Formula; Symmetry; System; Method; Remark; Result; experimental value
Mg5TaO6; C2/m; -; r²SCAN; doubtful: a missing or small moment may come from starting with too little spin, or none; "D_calc 5.596 g cm⁻³; mean nearest-neighbour (NN) spacing 2.063 Å; a-axis length 5.146 Å; lattice constant b 9.480 Å; lattice constant c 5.157 Å; ∠(a, c) of the conventional cell 110.0 °"; -
HfReS2Se2; P-3m1; -; rVV10; -; "D_calc 7.357 g cm⁻³; mean nearest-neighbour (NN) spacing 2.566 Å; a-axis length 3.605 Å; lattice constant c 11.77 Å; avg. NN distance at the Re site (6 neighbors) 2.572 Å"; -
ordered PbS0.5Te0.5; C2/m; -; HSE; -; "D_calc 7.861 g cm⁻³; mean nearest-neighbour (NN) spacing 3.069 Å"; -
Mg2Cd3ZnSe6; P2/m; -; r²SCAN; -; "D_calc 5.774 g cm⁻³; mean nearest-neighbour (NN) spacing 2.648 Å; a-axis length 6.916 Å; lattice constant b 3.951 Å; lattice constant c 9.737 Å; ∠(a, c) of the conventional cell 90.46 °"; -
Pb2MnO3; P-3m1; -; r²SCAN; -; "D_calc 9.711 g cm⁻³; mean nearest-neighbour (NN) spacing 2.309 Å; a-axis length 3.225 Å; lattice constant c 9.820 Å; avg. NN distance at the Pb site (6 neighbors) 2.725 Å"; -
α-N; Pa-3; -1.2% uniaxial strain along [110]; rev-vdW-DF2; -; "D_calc 1.118 g cm⁻³; mean nearest-neighbour (NN) spacing 1.111 Å; min. N–1NN distance 1.111 Å; longest N bond length in the first coordination shell 1.111 Å; mean transverse normal strain 0.557 %"; unstrained N2 (solid, Pa-3): density = 1.026 g/cm³ (solid, low temperature)
Ga2Bi2Te5; P-3m1; -; r²SCAN+rVV10; -; "D_calc 7.273 g cm⁻³; mean nearest-neighbour (NN) spacing 2.993 Å; a-axis length 4.286 Å; lattice constant c 17.16 Å; average distance from the Te site to its first coordination shell 3.053 Å"; -
MgAl2O4 spinel; -; -0.5% biaxial strain in the (110) plane; HSE; -; "D_calc 3.609 g cm⁻³; mean nearest-neighbour (NN) spacing 1.913 Å; min. Al–1NN distance 1.909 Å; longest Al bond length in the first coordination shell 1.915 Å; lattice strain perpendicular to the (110) planes 0.312 %"; unstrained MgAl2O4 (spinel, Fd-3m): density = 3.6 g/cm³ (298 K)
FeRh4Zn2Sn; P4/mmm; -; GGA-PBEsol; -; "D_calc 10.71 g cm⁻³; mean nearest-neighbour (NN) spacing 2.609 Å; a-axis length 4.281 Å; lattice constant c 6.064 Å; avg. NN distance at the Rh site (14 neighbors) 2.797 Å"; -
Ta3VN5; Cm; -; r²SCAN; -; "D_calc 11.32 g cm⁻³; mean nearest-neighbour (NN) spacing 2.064 Å; a-axis length 9.615 Å; lattice constant b 4.212 Å; lattice constant c 6.755 Å; ∠(a, c) of the conventional cell 134.6 °"; -
PbZrPI; R3m; -; r²SCAN; -; "D_calc 6.346 g cm⁻³; mean nearest-neighbour (NN) spacing 2.804 Å; a-axis length 4.135 Å; lattice constant c 24.19 Å; avg. NN distance at the Pb site (3 neighbors) 2.921 Å"; -
Rh6PdCu; C2/m; -; r²SCAN; -; "D_calc 11.99 g cm⁻³; mean nearest-neighbour (NN) spacing 2.644 Å; a-axis length 8.476 Å; lattice constant b 3.794 Å; lattice constant c 7.577 Å; ∠(a, c) of the conventional cell 116.5 °"; -
Pd2B; I4/mcm; -; r²SCAN; -; "D_calc 10.55 g cm⁻³; mean nearest-neighbour (NN) spacing 2.327 Å; a-axis length 5.386 Å; lattice constant c 4.853 Å; avg. NN distance at the Pd site (15 neighbors) 2.726 Å"; Pd2B (orthorhombic, Pnnm): density = 9.93 g/cm³ (theoretical density)
Nb2MoIrO8; Imm2; -; r²SCAN; -; "D_calc 7.288 g cm⁻³; mean nearest-neighbour (NN) spacing 1.983 Å; a-axis length 6.871 Å; lattice constant b 6.910 Å; lattice constant c 5.778 Å; avg. NN distance at the Mo site (6 neighbors) 2.026 Å"; -
Hg4SnSe2Te3; R3m; -; r²SCAN; -; "D_calc 8.955 g cm⁻³; mean nearest-neighbour (NN) spacing 2.941 Å; a-axis length 4.248 Å; lattice constant c 52.04 Å; avg. NN distance at the Hg site (6 neighbors) 2.996 Å"; -
AgTlTe2; I-42d; -; GGA-PBEsol; -; "D_calc 6.967 g cm⁻³; mean nearest-neighbour (NN) spacing 2.767 Å; a-axis length 6.451 Å; lattice constant c 13.00 Å; avg. NN distance at the Ag site (4 neighbors) 2.732 Å"; -